r2SCAN molecular dynamics predicts that one impact of a neutral 35 eV Ar atom on dimerized Si(100) (2×1) with a single Cl chemisorbed on every dimer atom (incident along the normal, aimed at a point 0.1 Å from the highest Si atom, on a line that passes 0.75 Å from Cl 1.9 Å above the top and 0.10 Å from Si at the top, slab at 0 K, at the moment of the greatest force on the projectile) (remark: one trajectory, not a mean) has a force felt by the impacting particle of 35.8 eV/Å, a nearest-neighbour projectile–Cl separation dNN of 1.58 Å, a projectile depth below the topmost host atom (negative if above) of -3.07 Å and an E_kin of the projectile of 16.19 eV. r2SCAN molecular dynamics predicts that one impact of a neutral 5 eV H atom on clean Ru(0001) surface (incident along the normal, aimed at a point 0.1 Å from the highest Ru atom, on a line that passes 0.10 Å from Ru at the top and 1.48 Å from Ru 2.0 Å below the top, slab at 0 K, at the moment of the greatest force on the projectile) (remark: one trajectory, not a mean; leaves out the loss to the electrons, which may be larger) has a force felt by the impacting particle of 40.2 eV/Å, a nearest-neighbour projectile–Ru separation dNN of 1.01 Å, a projectile depth below the topmost host atom (negative if above) of -1.01 Å and an E_kin of the projectile of 0.11 eV. r2SCAN molecular dynamics gives one impact of a neutral 14.3 eV Xe atom on clean Pt(111) surface (incident at 45° from the normal, on a line that passes 1.34 Å from Pt at the top and 1.03 Å from Pt at the top, slab at 0 K, at the moment of the greatest force on the projectile) (remark: one trajectory, not a mean) a force felt by the impacting particle of 18.8 eV/Å, a nearest-neighbour projectile–Pt separation dNN of 2.05 Å, a projectile depth below the topmost host atom (negative if above) of -1.55 Å and an E_kin of the projectile of 6.55 eV. r2SCAN molecular dynamics gives one impact of a neutral 25 eV H atom on bare Mo(110) (incident along the normal, aimed at a point 0.1 Å from the highest Mo atom, on a line that passes 0.10 Å from Mo at the top and 1.47 Å from Mo 2.1 Å below the top, slab at 0 K, at the moment of the greatest force on the projectile) (remark: one trajectory, not a mean; leaves out the loss to the electrons, which may be larger) a force felt by the impacting particle of 130.4 eV/Å, a nearest-neighbour projectile–Mo separation dNN of 0.79 Å, a projectile depth below the topmost host atom (negative if above) of -0.77 Å and an E_kin of the projectile of 0.41 eV. r2SCAN molecular dynamics predicts that one impact of a neutral 5 eV H atom on amorphous SiO2 with 1.4 free OH per nm² (incident along the normal, on a line that passes 0.34 Å from O 0.6 Å below the top and 1.46 Å from Si 1.2 Å below the top, slab at 0 K, at the moment of the greatest force on the projectile) (remark: one trajectory, not a mean; a learned potential made the glass) has a force felt by the impacting particle of 22.2 eV/Å, a nearest-neighbour projectile–O separation dNN of 0.77 Å, a projectile depth below the topmost host atom (negative if above) of 0.02 Å and an E_kin of the projectile of 1.04 eV. r2SCAN molecular dynamics predicts that one impact of a neutral 25 eV Ar atom on chlorinated monoclinic HfO2(-111), with 2.3 terminal Cl and 6.9 bridging Cl per nm² (incident along the normal, aimed at a point 0.1 Å from the highest atom, which is Cl, on a line that passes 0.07 Å from Cl 2.1 Å above the top and 0.70 Å from Hf 0.2 Å below the top, slab at 0 K, at the moment of the greatest force on the projectile) (remark: one trajectory, not a mean) has a force felt by the impacting particle of 32.3 eV/Å, a nearest-neighbour projectile–Cl separation dNN of 1.63 Å, a projectile depth below the topmost host atom (negative if above) of -3.52 Å and an E_kin of the projectile of 6.51 eV. r2SCAN molecular dynamics gives one impact of a neutral 14 eV Ar atom on (0001) surface of graphite (incident at 60° from the normal, on a line that passes 1.38 Å from C at the top and 1.31 Å from C at the top, slab at 0 K, at the moment of the greatest force on the projectile) (remark: one trajectory, not a mean) a force felt by the impacting particle of 7.3 eV/Å, a nearest-neighbour projectile–C separation dNN of 2.19 Å, a projectile depth below the topmost host atom (negative if above) of -1.95 Å and an E_kin of the projectile of 10.39 eV. r2SCAN molecular dynamics predicts that one impact of a neutral 8 eV He atom on clean W(100) surface (incident along the normal, on a line that passes 1.81 Å from W at the top and 1.89 Å from W at the top, slab at 0 K, at the moment of the greatest force on the projectile) (remark: one trajectory, not a mean) has a force felt by the impacting particle of 10.9 eV/Å, a nearest-neighbour projectile–W separation dNN of 1.41 Å, a projectile depth below the topmost host atom (negative if above) of 1.01 Å and an E_kin of the projectile of 0.03 eV. r2SCAN molecular dynamics predicts that one impact of a neutral 25 eV Ar atom on clean Cu(111) surface (incident along the normal, on a line that passes 0.71 Å from Cu at the top and 1.90 Å from Cu at the top, slab at 0 K, at the moment of the greatest force on the projectile) (remark: one trajectory, not a mean) has a force felt by the impacting particle of 51.7 eV/Å, a nearest-neighbour projectile–Cu separation dNN of 1.45 Å, a projectile depth below the topmost host atom (negative if above) of -1.10 Å and an E_kin of the projectile of 7.57 eV. r2SCAN molecular dynamics predicts that one impact of a neutral 25 eV Ar atom on Si₃N₄ (amorphous, with F and NH, rearranged) (incident along the normal, on a line that passes 0.33 Å from H 1.0 Å below the top and 0.78 Å from N 1.8 Å below the top, slab at 0 K, at the moment of the greatest force on the projectile) (remark: one trajectory, not a mean; a learned potential made the glass) has a force felt by the impacting particle of 16.0 eV/Å, a nearest-neighbour projectile–H separation dNN of 1.75 Å and a projectile depth below the topmost host atom (negative if above) of 0.33 Å. r2SCAN molecular dynamics predicts that one impact of a neutral 75 eV Ar atom on free monolayer of h-BN (incident along the normal, aimed at a point 0.1 Å from the highest B atom, on a line that passes 0.10 Å from B at the top and 1.38 Å from N at the top, slab at 0 K, at the moment of the greatest force on the projectile) (remark: one trajectory, not a mean) has a force felt by the impacting particle of 97.0 eV/Å, a nearest-neighbour projectile–B separation dNN of 1.14 Å, a projectile depth below the topmost host atom (negative if above) of -0.92 Å and an E_kin of the projectile of 32.21 eV. r2SCAN molecular dynamics gives one impact of a neutral 25 eV Ar atom on (100)-oriented Si₀.₅Ge₀.₅ (2×1 surface reconstruction, termination of 1 Cl/dimer atom) (incident along the normal, aimed at a point 0.1 Å from the middle of the widest gap between the top atoms, on a line that passes 1.85 Å from Ge 1.2 Å below the top and 0.23 Å from Ge 2.5 Å below the top, slab at 0 K, at the moment of the greatest force on the projectile) (remark: one trajectory, not a mean) a force felt by the impacting particle of 37.2 eV/Å, a nearest-neighbour projectile–Ge separation dNN of 1.60 Å, a projectile depth below the topmost host atom (negative if above) of 1.09 Å and an E_kin of the projectile of 3.41 eV. r2SCAN molecular dynamics gives one impact of a neutral 25 eV Ne atom on GaN(0001), with three Cl for every four top Ga atoms (incident along the normal, on a line that passes 1.42 Å from Cl 1.8 Å above the top and 0.16 Å from Ga 0.1 Å below the top, slab at 0 K, at the moment of the greatest force on the projectile) (remark: one trajectory, not a mean) a force felt by the impacting particle of 21.1 eV/Å, a nearest-neighbour projectile–N separation dNN of 1.58 Å, a projectile depth below the topmost host atom (negative if above) of -0.72 Å and an E_kin of the projectile of 8.69 eV.